DFT results

When HgTiO3 (mercury titanate) (P-1) is calculated with DFT-r2SCAN, the theoretical energy gap is 2.2 eV.
When GaO (gallium(II) oxide) (Pbca) is calculated with DD-r²SCANH with spin-orbit coupling, the theoretical energy gap is 4.1 eV.
We ran DFT-HSE06 on Zn3CoSe4 (P-4m2) and found that its theoretical energy gap is 3.0 eV.
We ran DFT-HSE06 on Li2ZnZr2N4 (P3m1) and found that its theoretical energy gap is 1.8 eV.
When hexagonal BaTiO3 (P63/mmc) is calculated with DFT-HSE06, the theoretical energy gap is 3.4 eV. As measured, BaTiO3 (P4mm) has a band gap of 3.3 eV (n-type).
When Cs4F9Gd2H3Na2 (Pm-3m) is calculated with DFT-r2SCAN, the theoretical energy gap is 3.7 eV.
When KTeF5 (P4/nmm) is calculated with DFT-HSE06, the theoretical energy gap is 6.6 eV.
When Cd4La23Pt7 (P6_3mc) is calculated with DFT-r2SCAN, the theoretical energy gap is 0.0 eV.
When MoN2Zn (P6_3mc) is calculated with DFT-HSE06, the theoretical energy gap is 0.6 eV.
When In2O3 (Pbca) is calculated with DFT-HSE06, the theoretical energy gap is 2.7 eV. In the lab, In2O3 (Ia-3) shows a band gap of 2.89 eV.
We ran DFT-HSE06 on Al2IrLi (Fm-3m) and found that its theoretical energy gap is 0.0 eV.
We ran DFT-HSE06 on PrNbO4 (praseodymium orthoniobate) (C2/c) (remark: 4f levels left out) and found that its theoretical energy gap is 5.3 eV.
When InSe (indium(II) selenide) (R-3m) is calculated with DFT-HSE06, the theoretical energy gap is 1.1 eV. Measurements on InSe (γ, R3m) find a band gap of 1.26 eV (single crystal, 300 K, direct).
We ran DFT-HSE06 on BaBe3O4 (P-62c) and found that its theoretical energy gap is 5.9 eV.
We ran DD-RSH-CAM with spin-orbit coupling on C4N8O12SeTeY12 (P2/m) and found that its theoretical energy gap is 2.8 eV.
We ran DFT-HSE06 on SnS2 (P-3c1) and found that its theoretical energy gap is 2.4 eV. In the lab, SnS2 (CdI2 type, berndtite, P-3m1) shows a band gap of 2.2 eV.
When AlO6Pb2Ta (Fm-3m) is calculated with DD-r²SCANH with spin-orbit coupling, the theoretical energy gap is 3.9 eV.
We ran DFT-HSE06 on AuBeF7 (P3) and found that its theoretical energy gap is 3.1 eV.
When MgScAlSe4 (Pnma) is calculated with DFT-r2SCAN, the theoretical energy gap is 1.9 eV.
When As12Cd7NiP4Si8 (P1) is calculated with B3LYP, the theoretical energy gap is 1.6 eV.
We ran DD-RSH-CAM on Be3B13N15 (R3m) and found that its theoretical energy gap is 3.6 eV.
When CuS6Se2TaW3 (P6_3mc) is calculated with DFT-HSE06, the theoretical energy gap is 1.0 eV.
When Sb2TeSe2 (Pnma) is calculated with HSE06+D3, the theoretical energy gap is 0.9 eV.
When Ag2MgSn2Cl8 (P-1) is calculated with DFT-HSE06, the theoretical energy gap is 3.8 eV.
When Bi2C3Hf4 (R-3m) is calculated with DFT-r2SCAN, the theoretical energy gap is 0.0 eV.
We ran DFT-r2SCAN on Ba3Fe3N5 (P-1) and found that its theoretical energy gap is 0.0 eV.
We ran GW (G0W0 from r²SCAN) on Al7Li3Mg2Sb4Te8 (P1) (start: r²SCAN) and found that its theoretical energy gap is 2.5 eV.
We ran DFT-HSE06 on NaSe2Ta (P6_3/mmc) and found that its theoretical energy gap is 0.9 eV.
We ran DFT-r2SCAN on La2Zn2O2Te2Se (I-4m2) and found that its theoretical energy gap is 2.1 eV.
We ran r²SCAN+U on VTcO3 (R32) and found that its theoretical energy gap is 0.1 eV.
We ran DFT-HSE06 on P2O3 (phosphorus(III) oxide) (P2_1) and found that its theoretical energy gap is 1.9 eV.
We ran HSE06+D3 on FGa8HN8O3Zn3 (Cmc2_1) and found that its theoretical energy gap is 2.5 eV.